First-principles data

crystal  system  functional  remark  peak cross-section of the O K-edge absorption (1st of 3 peaks) [Mb]  peak cross-section of the O K-edge absorption (2nd of 3 peaks) [Mb]  peak cross-section of the O K-edge absorption (3rd of 3 peaks) [Mb]
amorphous InGaZnO4 of low density (4.75 g/cm³)  O atom (neighbours Ga at 1.84 Å (which has 4 O), Zn at 1.89 Å (3 O), In at 2.09 Å (4 O); 2.82 Å from the defect) at an O vacancy (charge +2; the missing O was bonded to 1 In, 1 Ga and 1 Zn; nearest metals In at 2.3 Å, Zn at 2.4 Å, Ga at 2.7 Å, Zn at 2.9 Å and Zn at 3.5 Å), 1 eV broadening, energy scale calibrated to ZnO's measured peak  LAK with a full core hole on r2SCAN geometries  not checked against measurements; a learned potential made the glass; includes a lasting rearrangement of the glass  1.14  0.76  0.65